Computed values

titanium aluminum carbide (TiAl4C4) in P-3m1 by HSE06 => calculated E_gap 0.00 eV